Computed values

Formula, System, Functional, Remark, Relative energy of the initial state (zero: separated neutral site and HCl gas molecule) [eV], Apparent activation energy relative to the separated neutral site and gas-phase HCl [eV], Energy of the final state with respect to the neutral site plus free HCl [eV]
regular Si-Si bond site near the interface in model 2 of the SiO2/Si(001) stack, "1.9 Å into the Si from interface 1, total charge 0, reaction: Si-Si + HCl → Si-Cl + H-Si", HSE06, one path at one site in one model; not checked against measurements, 0.84, 1.75, 0.24
a regular Si-O bond near the interface of monoclinic HfO2(001) on amorphous SiO2, "0.6 Å into the amorphous SiO2 from interface 1, total charge 0, reaction: Si-O + HCl → Si-Cl + H-O", r2SCAN, one path at one site in one model; the bonds that change differ from those named; an end point may not be fully relaxed; not checked against measurements, -0.09, 1.96, 1.26